First-principles data

CuIr4RuW2 (P3m1), (11-20) surface plane, 4.1 Å slab by MACE-MPA-0 (machine-learned potential) -> specific surface energy 2.70 J/m²